Simulation summary

1. Ag₂Au₃Zn₃ [No. 99], (103) surface: PBEsol surface energy γ 1.04 J/m2
2. Rh2CoAl [Fm-3m]: r²SCAN E_form -0.54 eV atom⁻¹
3. Fe₅Ir₃ [No. 65], (111) surface: r2SCAN+rVV10 surface energy γ 2.95 J/m2
4. Cd₄BeTe₅ [No. 82], gap: HSE06, wavelength: 589, thickness: 30: r²SCAN calculated Kane energy at the minimum direct band gap 12.49 eV